First-principles data

According to DD-RSH-CAM, a Sc dopant on a Hf site in ordered Hf0.5Zr0.5O2 (space group #65) has a distance of the Sc atom from the lattice site, charge +1 of 0.24 angstrom.